## Mg$_4$InSn (space group P4/mmm)
vdW-DF2 results
ΔE$_f$: -0.08 eV atom⁻¹

## Y$_4$ZrNbZn$_6$ (space group C2/m)
optB86b-vdW results
remark: doubtful: it includes the strain energy of another functional's geometry
ΔE$_f$: -0.23 eV atom⁻¹

## YCuTeS (space group Cm)
PET-MAD-S 1.6 (machine-learned potential) results
ΔE$_f$: -1.32 eV atom⁻¹

## ScWO$_4$ (space group Cmmm)
RPA@r2SCAN results
ΔE$_f$: -2.77 eV atom⁻¹

## MoGeSi (space group F222)
PBEsol results
ΔE$_f$: -0.31 eV atom⁻¹

## W$_5$Pt (space group Cmmm)
BEEF-vdW results
ΔE$_f$: 0.12 eV atom⁻¹

## BaSrSb (space group P4/nmm)
WC results
ΔE$_f$: -0.91 eV atom⁻¹

## ScZrTi$_2$Bi$_2$ (space group I4mm)
TM results
ΔE$_f$: -0.44 eV atom⁻¹

## CdHg$_6$Se$_5$Te$_2$ (space group R3m)
N12 results
ΔE$_f$: -0.20 eV atom⁻¹

## MgCdPb$_4$S$_2$Se$_4$ (space group Cm)
PET-MAD-S 1.6 (machine-learned potential) results
ΔE$_f$: -0.81 eV atom⁻¹

## TlHI$_2$ (space group I4/mcm)
PBEsol results
ΔE$_f$: -0.47 eV atom⁻¹

## ScTiP$_2$ (space group I4$_1$/amd)
r²SCAN results
ΔE$_f$: -1.44 eV atom⁻¹

## CaZnGeS$_4$ (space group I$\bar{4}$)
vdW-DF-cx results
ΔE$_f$: -1.12 eV atom⁻¹

## WRh7 (space group Fm-3m)
PET-MAD-S 1.6 (machine-learned potential) results
ΔE$_f$: -0.09 eV atom⁻¹

## Sc2PdAu3 (space group P4mm)
HSE06 results
ΔE$_f$: -0.92 eV atom⁻¹

## InGa$_2$Al$_3$Sb$_6$ (space group P3m1)
PBEsol results
ΔE$_f$: -0.10 eV atom⁻¹